r2SCAN run on cobalt silicide CoSi (space group P213), Pd on the Si site (remark: not checked against measurements; it's magnetic in only some functionals) finished: formation energy relative to the most stable Pd site in the extreme Co-rich limit, where a native defect has zero formation energy = 0.00 eV, formation energy relative to the most stable Pd site in the extreme Si-rich limit, where a native defect has zero formation energy = 3.09 eV, relative formation energy of Pd (most stable site = 0) at chemical potentials midway between the two limits = 1.41 eV